Simulation summary

Crystal & Symmetry & Case & experiment & Functional & Remark & Surface energy [J/m²] \\
\hline
TiTa2Si6 & C222 & (001) surface, 6.6 Å film & - & PBE & doubtful: it includes the strain energy of another functional's geometry & 2.42 \\
HfO6RuSr2(1 0 0) slab & I4/m, tetragonal & film 5.6 angstroms in thickness & - & PW91 & doubtful: it includes the strain energy of another functional's geometry & 1.26 \\
AlCu2Ti3(0 1 0) slab & Pmmn, orthorhombic & film 4.2 angstroms in thickness & - & EAM (force field) & - & 1.69 \\
Cu2SnS3 & Cc & (010) surface, 11.6 Å film & - & PW91 & doubtful: it includes the strain energy of another functional's geometry & 0.47 \\
CSiTi2(1 0 0) slab & Pmn21, orthorhombic & film 8.9 angstroms in thickness & - & PET-OMat-S (machine-learned potential) & - & 1.88 \\
Pb4Se4SnTe(11-20) slab & R3m, rhombohedral & film 8.7 angstroms in thickness & - & WC & doubtful: it includes the strain energy of another functional's geometry & 0.40 \\
α-quartz O2Si(0001) slab & P3221, trigonal & film 9.1 angstroms in thickness & O2Si (quartz, P3121): mean surface energy 0.78 J/m² (powder) & PBE+D3(BJ) & doubtful: it includes the strain energy of another functional's geometry & 2.37 \\
Cd3Hg2Te5(1 0 0) slab & I-4m2, tetragonal & film 9.2 angstroms in thickness & - & PET-MAD-S 1.6 (machine-learned potential) & - & 0.24 \\